First-principles data

formula; space group; theory; remark; energy of mixing from InGaAs2 and AlGaAs2 in the P3m1 structure [meV/atom]
aluminum indium gallium arsenide Al3InGa4As8; P3m1, #156; DFT-r2SCAN; doubtful: it includes the strain energy of another functional's geometry; -0.228